First-principles data

ScSbSeTe2, isolated sheet by LDA (remark: doubtful: it includes the strain energy of another functional's geometry) => ΔE_f -0.64 eV/atom
hexagonal Cu-Ga-Sn compound Cu6GaSn in P-6m2, hexagonal, periodic 1/1 multilayer by SevenNet-0 (machine-learned potential) => ΔE_f -0.04 eV/atom
rhombohedral PbCdSeTe in R3m, rhombohedral by RPBE (remark: doubtful: it includes the strain energy of another functional's geometry) => ΔE_f -0.39 eV/atom
monoclinic ordered Cd0.25Mg0.75Se in Cm, monoclinic by PET-MAD-S 1.6+D3(BJ) (machine-learned potential) => ΔE_f -1.29 eV/atom
tetragonal BaSrZr2O6 (barium strontium zirconium oxide) in P4/mmm, tetragonal, periodic 1/1 multilayer by LDA (remark: doubtful: it includes the strain energy of another functional's geometry) => ΔE_f -3.66 eV/atom
trigonal HfZrCN in P3m1, trigonal, periodic 1/1 multilayer by LDA => ΔE_f -1.44 eV/atom
orthorhombic TaNbCN in Pmm2, orthorhombic, periodic 4/4 multilayer by PBE => ΔE_f -0.71 eV/atom
tetragonal LaCoNiGe2 (lanthanum cobalt nickel germanide) in P4/mmm, tetragonal, periodic 2/2 multilayer by vdW-DF-C09 => ΔE_f -0.63 eV/atom
trigonal Ba-Ag-Au-Bi compound Ba2AgAuBi2 in P-3m1, trigonal, periodic 2/2 multilayer by RPBE => ΔE_f -0.77 eV/atom
GeSb2Te4, isolated sheet by PBE+D2 (remark: doubtful: it includes the strain energy of another functional's geometry) => ΔE_f -0.05 eV/atom
rhombohedral BiFeO3 (bismuth iron oxide) in R3c, rhombohedral by r2SCAN (remark: not the ground state; doubtful: it includes the strain energy of another functional's geometry) => ΔE_f -1.40 eV/atom
tetragonal Fe-Co-Ni compound FeCoNi in I4mm, tetragonal by r2SCAN+rVV10 (remark: doubtful: it includes the strain energy of another functional's geometry) => ΔE_f -0.03 eV/atom
hexagonal PdGe (palladium germanide) in P6_3/mmc, hexagonal by SCAN (remark: doubtful: it includes the strain energy of another functional's geometry) => ΔE_f -0.43 eV/atom
rhombohedral TiCrCo2Sb2 (titanium chromium cobalt antimonide) in R3m, rhombohedral by PBEsol => ΔE_f -0.32 eV/atom
trigonal ZrCrCN in P3m1, trigonal by PW91 (remark: doubtful: it includes the strain energy of another functional's geometry) => ΔE_f -0.38 eV/atom
orthorhombic NiC (nickel carbide) in Cmcm, orthorhombic by MACE-MPA-0 (machine-learned potential) => ΔE_f 0.60 eV/atom
tetragonal In2NSb in P-4m2, tetragonal by optB88-vdW => ΔE_f 0.22 eV/atom
tetragonal Ti-Co-Ni-Cu compound Ti4CoNiCu2 in P4mm, tetragonal, periodic 1/1 multilayer by PBE => ΔE_f -0.17 eV/atom
Al2AsP in P4/mmm, 1 + 1 superlattice by PET-OMAD-S (machine-learned potential) => ΔE_f -0.28 eV/atom
hexagonal ordered Cd0.5Zn0.5Se in P6_3mc, hexagonal by PBE => ΔE_f -0.64 eV/atom
Ga3AlP2As2 in Cm by PBE => ΔE_f -0.41 eV/atom
trigonal ScBN2 in P3m1, trigonal by PET-MAD-S 1.6 (machine-learned potential) => ΔE_f -0.86 eV/atom
trigonal InAlPSb in P3m1, trigonal by MACE-MPA-0 (machine-learned potential) => ΔE_f -0.16 eV/atom
K4Cl2IBr in P2/m, 1 + 1 superlattice by LDA => ΔE_f -1.98 eV/atom